{"formula": "Sr9Sn3N2", "sg": "P-3m1", "case": "(01-12) surface", "xc": "r²SCAN", "work function φ [eV]": 2.28}